Simulation summary

Q: What does r2SCAN+U give for La2FeSnO6 (space group R-3, rhombohedral)?
A: The maximum spin moment within an atomic sphere is 3.48 μB.

Task: estimate the r2SCAN+rVV10 result for Rb2Sr2NpS6 (space group C2/m).
Answer: maximum spin moment within an atomic sphere 1.68 μB

Task: estimate the r2SCAN+U result for rutile MnF2 (space group P42/mnm).
Answer: maximum spin moment within an atomic sphere 4.26 μB, mean spin-splitting energy over the uppermost 1 eV of the occupied bands 0.058 eV, mean spin splitting ⟨ΔEs⟩ of the empty bands (lowest 1 eV) 0.016 eV and energy of the lowest competing magnetic order relative to the lowest altermagnetic order 5.2 meV per magnetic atom
Measurements on MnF2 (P42/mnm) find an ordered moment of 5 μB (rutile, for Mn).

Q: What does r²SCAN give for Hf4FeRu3 (space group Pmmm, orthorhombic)?
A: The maximum spin moment within an atomic sphere is 1.08 μB.

Q: What does r2SCAN+U give for TiNbO4 (space group P2_1/c, monoclinic)?
A: The maximum spin moment within an atomic sphere is 0.66 μB and the energy of the lowest competing magnetic order relative to the lowest altermagnetic order is -17 meV per magnetic atom.

Q: What does r²SCAN give for Co3NiP2 (space group Pmc2_1, orthorhombic)?
A: The maximum spin moment within an atomic sphere is 1.24 μB and the energy of the lowest competing magnetic order relative to the lowest altermagnetic order is -32 meV per magnetic atom.

Q: What does r²SCAN give for MgMn5P3 (space group Cmcm, orthorhombic)?
A: The maximum spin moment within an atomic sphere is 3.40 μB and the energy of the lowest competing magnetic order relative to the lowest altermagnetic order is -79 meV per magnetic atom.

Q: What does r²SCAN give for Li2AgZnF6 (space group P1, triclinic)?
A: The maximum spin moment within an atomic sphere is 0.57 μB.

Q: What does r2SCAN+rVV10 give for dipotassium hexabromoosmate (space group C2/m, monoclinic)?
A: The maximum spin moment within an atomic sphere is 1.24 μB.

Q: What does r²SCAN give for Ti3Co2In3 (space group P-62m)?
A: The maximum spin moment within an atomic sphere is 1.27 μB, the mean spin-splitting energy over the uppermost 1 eV of the occupied bands is 0.012 eV, the mean spin splitting ⟨ΔEs⟩ of the empty bands (lowest 1 eV) is 0.010 eV, the max. current spin polarization P_max is 0.0 % and the energy of the lowest competing magnetic order relative to the lowest altermagnetic order is 27 meV per magnetic atom.

Q: What does r²SCAN give for MnZr2Se4 (space group C2/m, monoclinic)?
A: The maximum spin moment within an atomic sphere is 4.16 μB.

Q: What does r2SCAN+U+rVV10 give for RbMn2Cl5 (space group Cmcm, orthorhombic)?
A: The maximum spin moment within an atomic sphere is 4.45 μB and the energy of the lowest competing magnetic order relative to the lowest altermagnetic order is -9.3 meV per magnetic atom.

Q: What does r²SCAN give for Sr2Mn2O4Te (space group Pnma, orthorhombic)?
A: The maximum spin moment within an atomic sphere is 3.11 μB and the energy of the lowest competing magnetic order relative to the lowest altermagnetic order is -44 meV per magnetic atom.

Task: estimate the r2SCAN+rVV10 result for RbLuMnTe3 (space group Cmcm, orthorhombic).
Answer: maximum spin moment within an atomic sphere 4.23 μB

Q: What does r²SCAN give for Sc5Co2AuIn2 (space group P4/mbm, tetragonal)?
A: The maximum spin moment within an atomic sphere is 0.72 μB and the energy of the lowest competing magnetic order relative to the lowest altermagnetic order is -4.0 meV per magnetic atom.

Q: What does r2SCAN+rVV10 give for Rb2VTe3 (space group P-1, triclinic)?
A: The maximum spin moment within an atomic sphere is 0.89 μB.